Calculated properties

At the AM05 level, Ge1 O5 W1 (space group Pm) (pressure: 12 GPa) shows a DOS within ~0.2 eV of E_F of 0.128 states/eV per atom.
According to rev-vdW-DF2, kawazulite (Bi2SeTe2) (remark: doubtful: the gap is so narrow that the bands may be crossed or inverted) has a calculated lowest direct band-gap energy E_dir of 0.095 eV. In the lab, Bi2SeTe2 (R-3m) shows a band gap of 0.3 eV (n-type).
At the DFT-PBE level, ordered Hf0.5Zr0.5N (space group P4/mmm) (pressure: 3 GPa) shows a lowest zone-center optical phonon frequency (negative if imaginary) of 177.4 cm-1.
At the DFT-PBEsol level, HfTiN (space group Cmmm) (+2.4% uniaxial strain along [010]) shows a calculated bandgap of 0.0 eV.
At the DFT-PBE level, Ba3 S1 Se2 (space group P-6m2) shows a modulus of rigidity (Hill average) of 19.95 GPa, an aggregate Young's modulus Y (VRH) of 50.65 GPa, a C11 of 59.22 GPa, a C12 of 25.14 GPa and a C13 of 21.76 GPa.
At the DFT-PBEsol level, IrCo3GeSi3 (space group R3) (at 5 GPa) shows a volumetric strain of -1.997 %.
At the PET-OMAD-S (machine-learned potential) level, Hf1 N6 Zr5 (space group C2/m) (-1% biaxial strain parallel to (100)) shows a cell volume per atom of 12 Å3/atom.
At the PET-OMat-S (machine-learned potential) level, Co1 Ni1 Ru2 Si8 (space group P2/m) (remark: without LO-TO splitting) shows a maximum zone-center phonon frequency (no LO-TO splitting) of 355 cm-1.
According to SCAN, ordered MgS0.5Se0.5 (space group Cm) has a harmonic average of the effective mass of holes over crystal directions of 0.776 m_0.
At the PET-OMAD-S (machine-learned potential) level, Be2 Hg1 Se1 Te2 (space group I-4m2) shows a modulus of rigidity (Hill average) of 27.25 GPa, an aggregate Young's modulus Y (VRH) of 70.50 GPa, a C11 of 95.42 GPa, a C12 of 27.64 GPa, a C13 of 44.62 GPa and a C33 of 88.10 GPa.
According to DFT-PBEsol, Fe1 Mn1 Ni2 (space group Imm2) (-1% biaxial strain parallel to (100)) has a DOS within ~0.4 eV of E_F of 1.357 states/eV per atom, a highest spin moment of any atom of 2.191 μB, a strain-induced change in total energy of 1.802 meV per atom and a mean biaxial stress (tension positive) of -2.771 GPa.
According to DFT (r2SCAN), Ge9Si (space group I-4m2) has an electron effective mass m* of 0.13 m_0.
At the DFT-PBEsol level, Ge1 Si6 Sn5 (space group P3m1) (-1% biaxial strain parallel to (0001)) shows a cell volume per atom of 26 Å3/atom.
According to DFT-PBE, Al4 Mn1 (space group R-3m) (pressure: 4.5 GPa) has a net magnetization of 0.4 Bohr magnetons per atom.
According to DFT-PBE, Ce1 Fe1 P2 Ru1 (space group I-4m2) has a cell volume per atom of 15 Å3/atom.
At the DFT-PBEsol level, L12 TiZn3 shows a lowest zone-center optical phonon frequency (negative if imaginary) of 141.5 cm-1.
At the PBEsol+D3(BJ) level, ordered In0.25Al0.75Sb (space group P-4m2) (cell parameters taken from GaAl3Sb4) shows a calculated bandgap of 0.9 eV.
At the rev-vdW-DF2 level, Mo1 S1 Se1 (space group P63mc) shows a lowest zone-center optical phonon frequency (negative if imaginary) of 28.31 cm-1.
According to GFN1-xTB (tight binding), Mo1 S4 Ti1 (space group P-6m2) (remark: doubtful: it relaxed to a cell whose proportions differ from the given one's by over 8%) has a cell volume per atom of 18 Å3/atom.
According to SevenNet-0 (machine-learned potential), Bi1 Ga1 O4 (space group P3121) has a B_0 of 20 GPa.
At the DFT-PBEsol level, Li8 O6 Pt1 (space group R-3) (pressure: 10 GPa) shows a lowest zone-center optical phonon frequency (negative if imaginary) of 228.3 cm-1, a mean clamped-ion dielectric constant of 3.946, a directionally averaged long-wavelength refractive index of 1.987 and a birefringence (n_e − n_o) of 0.028.
At the DFT-PBE level, ordered In1.25Ga0.75O3 (space group P1) (+2% equibiaxial strain in (001), other strain components zero) shows a mean biaxial stress (tension positive) of 6.527 GPa.
At the DFT-PBE level, Al2InGaO6 (space group R3) (+2% biaxial strain in the (0001) plane, other dimensions held) shows a strain-induced change in total energy of 11.82 meV per atom and a mean biaxial stress (tension positive) of 9.496 GPa.
At the DFT-PBEsol level, Hf1 Sb2 Se2 Sr1 (space group P4mm) shows a lowest zone-center optical phonon frequency (negative if imaginary) of -30.66 cm-1.